Simulation summary

TaWP2Cl2 in P-6m2; r2SCAN+rVV10 (remark: doubtful: the k-mesh, or the interpolation on it, may be too coarse); DOS near EF (about ±0.2 eV) 0.483 states/eV per atom
Ag₂CuSn in P3m1; DFT-PBEsol; DOS near EF (about ±0.2 eV) 0.310 states/eV per atom; ⟨vF⟩ 10.50 10⁵ m/s
Mn₃RhN in Pm-3m, at 12 GPa; DFT (LDA); DOS near EF (about ±0.2 eV) 1.169 states/eV per atom
Ni₃Pd in Fm-3m, at 7.5 GPa; DFT-PBE; DOS near EF (about ±0.2 eV) 1.509 states/eV per atom; ⟨vF⟩ 2.501 10⁵ m/s; spin polarization P close to the Fermi level -59.61 %; maximum local spin moment 0.628 μB
ordered Hf₀.₇₅Ti₀.₂₅B in Cmmm; DFT-r2SCAN; DOS near EF (about ±0.2 eV) 0.490 states/eV per atom
PtNi3Pb4 in R3m; DFT-r2SCAN; DOS near EF (about ±0.2 eV) 0.497 states/eV per atom
cadmium telluride (CdTe) in P6₃/mmc; MS2 (remark: doubtful); DOS near EF (about ±0.2 eV) 0.183 states/eV per atom
indium (In) in Im-3m; PBE+D3; DOS near EF (about ±0.2 eV) 0.479 states/eV per atom; ⟨vF⟩ 14.13 10⁵ m/s; elastic stiffness constant C11 35.73 GPa; elastic stiffness constant C12 37.26 GPa; elastic stiffness constant C44 9.66 GPa
Ta₂CN in P3m1, -3% biaxial strain in the (0001) plane, other dimensions held; DFT-PBE; DOS near EF (about ±0.2 eV) 0.545 states/eV per atom; ⟨vF⟩ 3.757 10⁵ m/s; strain energy 36.58 meV per atom; average in-plane normal stress (+ tensile, − compressive) -15.16 GPa
CuSn₂CdO₄ in Pm; DFT (LDA); DOS near EF (about ±0.2 eV) 0.144 states/eV per atom
Ga₂SbBi in P4mm; vdW-DF2 (remark: doubtful); DOS near EF (about ±0.2 eV) 0.282 states/eV per atom
cubic Laves phase yttrium dialuminide, on the lattice of CaAl2; DFT-PBEsol; DOS near EF (about ±0.2 eV) 0.602 states/eV per atom